| Crystal | Symmetry | Functional | Remark | Energy of mixing from K2InBiBr6 and K2InBiI6 in the R3 structure [meV/atom] |
|---|---|---|---|---|
| BiInK2I4Br2 | P1, No. 1 | rev-vdW-DF2 | doubtful: it includes the strain energy of another functional's geometry | 3.877 |